Simulation summary

hydrogen-terminated silicon (111) with one Si-H bond per top-layer atom, etch step (*Si)GeH2F + HCl(g) → *SiH + GeH2ClF(g) (HCl breaking the last Ge-Si back bond), simulation box with 1.15 nm² in-plane area by HSE06-D3(BJ)//r2SCAN+rVV10 (remark: r2SCAN+rVV10 missed its lab check on barriers) => energy barrier from the adsorbed reactants to the transition state 1.63 eV, transition-state energy minus the sum of the isolated reactant energies 1.29 eV, activation energy of the reverse reaction starting from the adsorbed products 1.65 eV
methyl-functionalized amorphous SiO2 (model of SiOCH) with 2.8 Si-CH3/nm² and 1.4 OH/nm², reaction O-H* + SiH3(NSi2H6) → O-SiH2(NSi2H6)* + H2, 1.45 nm² of surface per supercell by rev-vdW-DF2//r2SCAN+rVV10 (remark: r2SCAN+rVV10 missed its lab check on barriers; one patch of a glass that a learned potential made; the slab may have a lower form) => Ea from the adsorbed state 1.46 eV, transition-state level, with the zero of energy at the separated reactants 0.93 eV